At the r2SCAN meta-GGA level, the MoSi$_{2}$Ta$_{2}$ (100) surface (P4/mbm, tetragonal) (t$_{film}$ = 9.8 Å) shows an average distance from each atom to its closest neighbor of 2.509 Å, a z$_{max}$ − z$_{min}$ of the slab's atomic positions of 8.496 Å and a min. internuclear distance of 2.410 Å.

According to DFT (PBEsol), the (010) surface of CrIr5 (Cmmm) (22.7 Å film) has an average distance from each atom to its closest neighbor of 2.616 Å, a z$_{max}$ − z$_{min}$ of the slab's atomic positions of 20.58 Å and a min. internuclear distance of 2.538 Å.

At the r2SCAN meta-GGA level, the (101) surface of NiAuIn4 (P4/mmm) (11.0 Å film) shows an average distance from each atom to its closest neighbor of 2.678 Å, a z$_{max}$ − z$_{min}$ of the slab's atomic positions of 9.109 Å and a min. internuclear distance of 2.620 Å.

At the r2SCAN meta-GGA level, the CrTa$_{3}$W$_{4}$ (110) surface (P4/mmm, tetragonal) (t$_{film}$ = 11.1 Å) shows an average distance from each atom to its closest neighbor of 2.668 Å, a z$_{max}$ − z$_{min}$ of the slab's atomic positions of 9.082 Å and a min. internuclear distance of 2.461 Å.

According to r2SCAN meta-GGA, the AgCuHgS$_{4}$Si (100) surface (I$\bar{4}$, tetragonal) (t$_{film}$ = 5.5 Å) has an average distance from each atom to its closest neighbor of 2.199 Å, a z$_{max}$ − z$_{min}$ of the slab's atomic positions of 5.764 Å and a min. internuclear distance of 2.050 Å.

According to r2SCAN meta-GGA, the MnMo$_{5}$Nb$_{6}$ (001) surface (Immm, orthorhombic) (t$_{film}$ = 6.7 Å) has an average distance from each atom to its closest neighbor of 2.701 Å, a z$_{max}$ − z$_{min}$ of the slab's atomic positions of 4.432 Å and a min. internuclear distance of 2.684 Å.

According to r2SCAN meta-GGA, the (10-11) surface of MgNi2In4 (R-3m) (7.4 Å film) has an average distance from each atom to its closest neighbor of 2.600 Å, a z$_{max}$ − z$_{min}$ of the slab's atomic positions of 6.152 Å and a min. internuclear distance of 2.542 Å.

According to r2SCAN meta-GGA, the ordered MgIn$_{0.8}$Al$_{0.2}$ (110) surface (P4/mmm, tetragonal) (t$_{film}$ = 4.5 Å) has an average distance from each atom to its closest neighbor of 3.006 Å, a z$_{max}$ − z$_{min}$ of the slab's atomic positions of 2.509 Å and a min. internuclear distance of 2.684 Å.

According to r2SCAN meta-GGA, the CuGeZr (001) surface (P4/nmm, tetragonal) (t$_{film}$ = 13.3 Å) has an average distance from each atom to its closest neighbor of 2.593 Å, a z$_{max}$ − z$_{min}$ of the slab's atomic positions of 10.81 Å and a min. internuclear distance of 2.458 Å.

At the r2SCAN meta-GGA level, the CuS$_{4}$SrTa (100) surface (P2$_{1}$/m, monoclinic) (t$_{film}$ = 11.1 Å) shows an average distance from each atom to its closest neighbor of 2.323 Å, a z$_{max}$ − z$_{min}$ of the slab's atomic positions of 10.88 Å and a min. internuclear distance of 2.118 Å.

At the DFT (PBEsol) level, a thin (110)-oriented layer of Al$_{3}$Co$_{2}$Pt (roughly 8 angstroms thick, using the ordered phase's crystallographic axes, outermost aluminum atoms replaced by gallium) shows an average distance from each atom to its closest neighbor of 2.468 Å, a vertical distance between the top and bottom atoms of 6.332 Å and a distance from a substituent to the closest unsubstituted atom of the slab of 2.466 Å.

At the DFT (PBEsol) level, a (10-10) film of RbVBr3 (about 13 Å thick, with Cs for the outermost Rb) shows an average distance from each atom to its closest neighbor of 2.794 Å, a vertical distance between the top and bottom atoms of 10.48 Å and a distance from a substituent to the closest unsubstituted atom of the slab of 3.521 Å.

At the HSE06+D3 level, a sheet of Zr2TiS3Se3 (Cm) (2 layers) shows an average distance from each atom to its closest neighbor of 2.518 Å, a vertical distance between the top and bottom atoms of 9.466 Å and a mean interlayer spacing ⟨d⟩ of 6.220 Å.

At the HSE06+D3 level, a sheet of Ag2HfCl6 (P-31m) (2 layers) shows an average distance from each atom to its closest neighbor of 2.521 Å, a vertical distance between the top and bottom atoms of 8.937 Å and a mean interlayer spacing ⟨d⟩ of 6.044 Å.

According to r2SCAN meta-GGA, the Ag$_{4}$Cu (110) surface (C2/c, monoclinic) (t$_{film}$ = 8.7 Å) has an average distance from each atom to its closest neighbor of 2.709 Å, a z$_{max}$ − z$_{min}$ of the slab's atomic positions of 7.887 Å and a min. internuclear distance of 2.633 Å.

According to DFT (PBEsol), a thin (001)-oriented layer of Ag$_{6}$Au$_{5}$Ga (~12 Å thick ({110} of the parent tetragonal lattice), outermost Ag replaced by Li) has an average distance from each atom to its closest neighbor of 2.777 Å, a vertical distance between the top and bottom atoms of 10.28 Å and a distance from a substituent to the closest unsubstituted atom of the slab of 2.873 Å.